Simulation summary

Compound, Case, Method, Remark, Result
amorphous ternary oxide containing indium and gallium in a mole ratio of 1 to 5, "Ga atom (bonded to 4 O; 3.92 Å from the defect) at an O vacancy with one H 2.9 Å away (charge -1; as H on metal; the missing O was bonded to 4 Ga; the metals nearest to the vacant site are Ga at 1.4 Å, Ga at 1.5 Å, Ga at 2.4 Å, Ga at 3.5 Å and Ga at 3.8 Å)", LAK on r²SCAN geometries, "such values missed their lab check; a learned potential made the glass; metals trap two of the electrons, and in HSE06 such forms are almost never as stable as charge +1", C_Q(⁷¹Ga) 22.7 MHz
amorphous In-Ga-Zn oxide (In:Ga:Zn = 3:1:1), "Ga atom (bonded to 6 O; to 5 O without the defect; 3.98 Å from the defect) at an O vacancy with one H 2.2 Å away (charge -1; as H on metal; the missing O was bonded to 4 In; the metals nearest to the vacant site are In at 1.8 Å, In at 2.0 Å, In at 2.4 Å, In at 2.6 Å and In at 3.7 Å)", DFT-r2SCAN, "such values missed their lab check; a learned potential made the glass; it may ionize in a larger cell; metals trap two of the electrons, and in HSE06 such forms are almost never as stable as charge +1", C_Q(⁷¹Ga) -12.0 MHz; EFG tensor asymmetry 0.76
amorphous ternary oxide containing indium and gallium in a mole ratio of 1 to 2, "Ga atom (bonded to 4 O; 3.56 Å from the defect) at interstitial H (charge -1; as H on metal; nearest metals Ga at 1.5 Å, In at 2.7 Å, Ga at 2.8 Å, Ga at 3.5 Å and Ga at 3.6 Å)", LAK on r²SCAN geometries, such values missed their lab check; a learned potential made the glass; usually not the lowest form at this charge; includes a lasting rearrangement of the glass, C_Q(⁷¹Ga) 18.6 MHz
amorphous ternary oxide containing gallium and zinc in a mole ratio of 2 to 1, "Ga atom (bonded to 4 O and 1 H; to 4 O without the defect; 1.69 Å from the defect) at interstitial H (charge -1; as H on metal; nearest metals Zn at 1.7 Å, Ga at 1.7 Å, Ga at 2.8 Å, Ga at 3.0 Å and Ga at 3.4 Å)", DFT-r2SCAN, such values missed their lab check; a learned potential made the glass; usually not the lowest form at this charge, C_Q(⁷¹Ga) 14.2 MHz; EFG tensor asymmetry 0.13